hexagonal AuHf₅Sb₃ (space group P6₃/mcm), antimony-121 Mössbauer spectra | DFT (r2SCAN) | isomer shift at Sb nuclei (InSb standard) 2.08 mm/s | Sb quadrupole coupling constant 0.98 mm/s | antimony electric field gradient (V_zz) -2.24 ×10²¹ V/m² | η_Q(Sb) 0.18
La2Pt5Ga4 (space group Fmmm) | DFT (r2SCAN) | size of the Ga NMR quadrupolar coupling C_Q 37.8 MHz | highest NQR transition frequency for Ga 19.4 MHz
rhombohedral ordered Mg₀.₂₅Zn₀.₇₅ (space group R-3m) | DFT (r2SCAN) | ε′(633 nm) -24 | ε_2 at 633 nm 30
tetragonal Al₂Cu₂Ca (space group I4/mmm) | DFT (r2SCAN) | volume 18 A^3/atom
tetragonal AlLaCa₂O (space group P4/mmm) | DFT (r2SCAN) | reflectivity for light of wavelength 450 nm 46 % | reflectivity for light of wavelength 550 nm 48 % | reflectivity for light of wavelength 633 nm 47 % | reflectivity for light of wavelength 650 nm 46 %
monoclinic FeZnGe₂O₆ (space group C2/c) | r2SCAN+U | E_hull 26 meV per atom | D_calc 5.32 g/cm³
tetragonal InCuBr₄ (space group P-42c) | r2SCAN+rVV10 | copper electric field gradient (V_zz) -0.68 ×10²¹ V/m² | η_Q(Cu) 0.00 | size of the Cu NMR quadrupolar coupling C_Q 3.59 MHz | highest NQR transition frequency for Cu 1.80 MHz | indium electric field gradient (V_zz) -0.24 ×10²¹ V/m² | η_Q(In) 0.61
rhombohedral WScBa₂O₆ (space group R-3m) | r2SCAN+U shifted to the HSE06 gap | theoretical optical absorption onset relative to E_g 0.58 eV | direct absorption onset at α = 10 μm⁻¹ 1.30 eV | absorption coefficient at 589 nm from direct transitions 1.6 per μm | maximum theoretical PV efficiency for a 0.5-micrometer-thick absorber (direct absorption only) 11.1 %
alpha-NiK₃O₂ | DFT (r2SCAN) | mean Bader atomic volume of potassium 20.8 Å³ | mean Bader atomic volume of nickel 25.8 Å³ | mean Bader atomic volume of oxygen 18.2 Å³
monoclinic Sr₂GeSe₂S₂ (space group P2₁/m) | r2SCAN+rVV10 | K/μ 1.91 | longitudinal sound velocity 3.94 km s⁻¹ | transverse sound velocity 2.19 km s⁻¹ | average speed of sound 2.44 km s⁻¹ | characteristic Debye temperature Θ 244 K | minimum lattice thermal conductivity 0.52 W/mK
orthorhombic Mo₄NbHf (space group Cmmm) | DFT (r2SCAN) | Hf 5d projected DOS at the Fermi level (states/eV per Hf atom) 0.39 | Nb 4d projected DOS at the Fermi level (states/eV per Nb atom) 0.44 | Mo 4d projected DOS at the Fermi level (states/eV per Mo atom) 0.36
ScMg2Pd5 (space group I4/mmm) | DFT (r2SCAN) | K_0 129 GPa
orthorhombic GaIr₂Sc₆ (space group Immm) | DFT (r2SCAN) | ε′(633 nm) -1.3 | ε_2 at 633 nm 18
orthorhombic Pu₂K₂Cl₇ (space group Cmmm) | r2SCAN+rVV10 | DOS at the Fermi level (SOC included) 0.79 per eV per atom
orthorhombic SbF₃ (space group Imm2) | r2SCAN+rVV10 shifted to the HSE06 gap | index of refraction along a at a wavelength of 589 nm 1.76 | RI at 589 nm (along b) 1.73 | n_c(589 nm) 1.64 [experimental value: SbF3 (Ama2): refractive index = 1.667 (at 589 nm, greatest principal value)]
ScRuIn2 (space group Cmcm) | DFT (r2SCAN) | g(E_F) 0.41 per eV per atom